Computed values

Crystal; Symmetry; System; Functional; Remark; WF [eV]
WCo3Al2; P4/mmm; (101) surface, 10.5 Å film; r2SCAN; doubtful; 4.29
CoAg3Cu2; C2/m; (100) surface, 16.4 Å film; PBEsol; -; 4.50